Computed values

r2SCAN on r2SCAN+rVV10 geometries gives a C atom (in C8H8O2Ru; bonded to O and Ru; one of 2 alike) of the adsorbed product of the step Ru(chd)(CO)3 → Ru(chd)(CO)2* + CO (chd = 1,3-cyclohexadiene) on (101)-oriented α-cristobalite SiO$_{2}$ with a single-silanol surface concentration of 4.9 × 10¹⁴ cm⁻² (surface concentration Γ = 0.61 nm⁻²) (remark: the product may have lower forms) a Bader charge of C (ground state) of 0.93 e, a Bader charge of C (with the core hole, counting its charge) of 0.36 e, an adsorbate's gain of Bader electrons with the core hole (which overstates the charge transfer) of 0.09 and a range of the initial-state C 1s shifts over the like atoms (highest less lowest) of 0.12 eV.